Calculated properties

formula & symmetry & system & method & lowest ω_opt(Γ) (< 0 if imaginary) [cm^-1] \\
\hline
cubic KLaHfRuO6 & F-43m, #216 & - & MACE-MPA-0 (machine-learned potential) & -176.4 \\
tetragonal K2PtBr4 & P4/mmm, #123 & (001)-plane biaxial strain: +0.8% & PET-OMat-S (machine-learned potential) & 39.06 \\
rhombohedral ordered Mg0.5Cd0.5Te & R3m, #160 & (0001)-plane biaxial strain: -0.75% & DFT-PBEsol & 32.91 \\
tetragonal ScBiTi2O6 & P4/mmm, #123 & - & PET-OMat-S (machine-learned potential) & -226.0 \\